orthorhombic GeLa<sub>2</sub>Ni<sub>2</sub>SiSn<sub>2</sub> (#38), 1:1 superlattice by OFR2 → electronic density of states near the Fermi level (within about 0.4 eV) 0.416 states/eV per atom
rhombohedral BaNi<sub>3</sub> (#166) by r2SCAN → electronic density of states near the Fermi level (within about 0.4 eV) 0.993 states/eV per atom
tetragonal Co<sub>2</sub>Si<sub>2</sub>Zr (#139) by BEEF-vdW → electronic density of states near the Fermi level (within about 0.4 eV) 0.595 states/eV per atom
orthorhombic PtV<sub>5</sub> (#65) by r2SCAN+SOC → electronic density of states near the Fermi level (within about 0.4 eV) 0.813 states/eV per atom
Ta2Ti2WRu3 (P4mm), 2 + 2 superlattice by r2SCAN → electronic density of states near the Fermi level (within about 0.4 eV) 0.498 states/eV per atom
Ta2W (P4/mmm) by AM05 → electronic density of states near the Fermi level (within about 0.4 eV) 0.930 states/eV per atom
orthorhombic Co<sub>3</sub>PdPt (#44) by HSE06 → electronic density of states near the Fermi level (within about 0.4 eV) 0.357 states/eV per atom, spin polarisation in the vicinity of the Fermi level -31.76 %, maximum site-projected spin moment 2.237 μB
La2Y2Mg2AlGa (Pma2), 2 + 2 superlattice by r2SCAN → electronic density of states near the Fermi level (within about 0.4 eV) 0.694 states/eV per atom
BaN2 (C2/c) by HSE06 → electronic density of states near the Fermi level (within about 0.4 eV) 0.344 states/eV per atom
HfZrNi2Cu2Al2 (P3m1), 1 + 1 superlattice by MGGAC → electronic density of states near the Fermi level (within about 0.4 eV) 0.461 states/eV per atom
cubic AsTe (#225) by PBEsol → electronic density of states near the Fermi level (within about 0.4 eV) 0.518 states/eV per atom
hexagonal CuLaSi (#194) by PBEsol → electronic density of states near the Fermi level (within about 0.4 eV) 0.659 states/eV per atom, modulus of rigidity (Hill average) 45.04 GPa, Young's modulus (Voigt–Reuss–Hill average) 115.6 GPa, elastic stiffness c11 163.1 GPa, elastic stiffness c12 48.68 GPa, elastic stiffness c13 70.43 GPa
PdPt2NiSi2 (P3m1) by PBEsol → electronic density of states near the Fermi level (within about 0.4 eV) 0.317 states/eV per atom
TiPtPdAu (I-4m2) by LAK → electronic density of states near the Fermi level (within about 0.4 eV) 0.418 states/eV per atom
Pt2In3 (P-3m1) by r2SCAN → electronic density of states near the Fermi level (within about 0.4 eV) 0.228 states/eV per atom
VMo2 (P-3m1) by r2SCAN+SOC → electronic density of states near the Fermi level (within about 0.4 eV) 0.593 states/eV per atom
ZrTiIr4Cu2 (P4/mmm), 1 + 1 superlattice by LDA (remark: doubtful: the average over energy may be far from the value at the Fermi level itself, and can even change the other way) → electronic density of states near the Fermi level (within about 0.4 eV) 0.722 states/eV per atom
Ir3Sn (Pm-3m) by LAK → electronic density of states near the Fermi level (within about 0.4 eV) 0.923 states/eV per atom
trigonal AlAuCuSc<sub>4</sub>Zn (#156), 3:3 superlattice by PBEsol → electronic density of states near the Fermi level (within about 0.4 eV) 0.869 states/eV per atom
orthorhombic HfMo<sub>2</sub>N<sub>4</sub>TiV<sub>4</sub> (#31), 2:2 superlattice by LDA → electronic density of states near the Fermi level (within about 0.4 eV) 0.662 states/eV per atom
orthorhombic NbPd<sub>2</sub>Ta (#51), 1:1 superlattice by revTPSS → electronic density of states near the Fermi level (within about 0.4 eV) 0.713 states/eV per atom
tetragonal Au<sub>2</sub>Ti (#139) by vdW-DF-cx → electronic density of states near the Fermi level (within about 0.4 eV) 0.703 states/eV per atom, spin polarisation in the vicinity of the Fermi level 20.96 %, maximum site-projected spin moment 0.294 μB
IrCoSi (P4/nmm) by v2-sregTM (remark: doubtful: a missing or small moment may come from starting with too little spin, or none) → electronic density of states near the Fermi level (within about 0.4 eV) 1.055 states/eV per atom
orthorhombic CoIr<sub>2</sub>Mo (#40) by r2SCAN → electronic density of states near the Fermi level (within about 0.4 eV) 0.580 states/eV per atom, spin polarisation in the vicinity of the Fermi level 4.55 %, maximum site-projected spin moment 1.570 μB